crystal & symmetry & case & functional & remark & result \\
\hline
θ-alumina(001) slab & - & 10.9 Å thick & HSE06@PBE & - & IP 7.9 eV \\
K₂YBiS₄ & P2/m & neutral K vacancy (VK) (site 2 of 2), calculated in a cell of 32 atoms & r²SCAN & - & mean outward NN displacement Δr around the defect 0.036 Å; largest displacement of a host atom 0.123 Å \\
ordered Ga₀.₅Al₀.₅P₀.₂₅As₀.₇₅ & Amm2 & neutral As vacancy (VAs) (site 1 of 2), relative to the pure elements, supercell of 32 atoms & MACE-MPA-0 (machine-learned potential) & - & energy of formation 3.0 eV \\
La₆AuAg₂(101̄0) slab & P3̄m1 & 9.4 Å thick & MS1 & doubtful: it includes the strain energy of another functional's geometry & E_surf 0.8 J/m^2 \\
tetradymite-type Sb₂SeTe₂ & - & Fe replacing Sb (FeSb), sublattice concentration 1/14 & HSE & doubtful: it includes the strain energy of another functional's geometry & ΔE_sub -0.2 eV \\
Mg₅YAg₆ & P2/m & - & PET-OMAD-S (machine-learned potential) & - & isotropic shear modulus μ (Hill approximation) 23.02 GPa; modulus of elasticity (Hill average) 61.88 GPa; VRH Poisson's ratio 0.344 \\
Sc₂MnFeCGe₂(010) slab & Cm & 3.7 Å thick & BLYP & doubtful: it includes the strain energy of another functional's geometry & E_surf 1.4 J/m^2 \\
Mg₂RuH₆ & Fm3̄m & neutral H vacancy (VH), calculated in a cell of 72 atoms & GGA-PBEsol & - & total spin magnetic moment of the cell 1 μB; max. atomic spin moment ms 0.129 μB \\
LaCu₂Zn₄(101) slab & I4/mmm & 4.0 Å thick & MACE-MPA-0 (machine-learned potential) & - & E_surf 1.0 J/m^2 \\
Ti₄CoPt₃Si₄ & Pm & - & r²SCAN & - & a-axis lattice constant 6.291 Å; lattice constant b 3.750 Å; unit-cell edge length c 7.253 Å \\
TlSe-type KInS₂ & I4/mcm & neutral H at an interstitial site (Hᵢ), relative to the pure elements, supercell of 32 atoms & PET-OMat-S (machine-learned potential) & - & energy of formation 1.1 eV \\
Al4Mo & No. 8 & substitutional bismuth on the aluminum site (site 4 of 7), 1 in 24 & vdW-DF2 & - & average DOS within approximately ±0.4 eV of the Fermi level 0.227 states/eV per atom \\